Calculated properties

LDA on r²SCAN+rVV10 geometries run on a free-standing (111) film of 5 cation layers cut from non-polar orthorhombic (Pbcn) ZrO2, indexed on a 5.0 × 5.6 × 5.2 Å cell, with 2 H2O taken up on each face per 48 Å² cell (remark: not checked against measurements) finished: energy of the uncleaved crystal above the bulk monoclinic phase (space group P21/c) = 198.1 meV per cation
one-shot HSE06 on r²SCAN+rVV10 orbitals and geometries run on freestanding Hf0.5Zr0.5O2 membrane with (101) faces and 5 cation layers, derived from the tetragonal P42/nmc polymorph, indexed on a 3.6 × 3.6 × 5.2 Å cell, Hf and Zr in alternate planes, with 3 HCl taken up on each face per 45 Å² cell (remark: not checked against measurements) finished: energy of the uncleaved crystal above the bulk monoclinic phase (space group P21/c) = 125.9 meV per cation